Computed values

[transition-state theory on r2SCAN+rVV10] Cl-terminated Si(001)-(2×1), reaction GeH4(g) + Cl* → GeH3* + HCl(g) (exchange with a surface group; the two bonds swap partners) at a surface Ge atom next to Ge, surface supercell of 2.36 nm² (remark: not checked against measurements): log10 of the rate of crossing the barrier in s⁻¹ (from the gas at 1 Torr, per free site, 400 °C) = -7.5, log10 of the rate of crossing the barrier in s⁻¹ (from the gas at 1 Torr, per free site, 600 °C) = -5.0, log10 of the rate of crossing the barrier in s⁻¹ (from the gas at 1 Torr, per free site, 800 °C) = -3.4, log10 of the rate of crossing the barrier in s⁻¹ (from the gas at 1 Torr, per free site, 1000 °C) = -2.3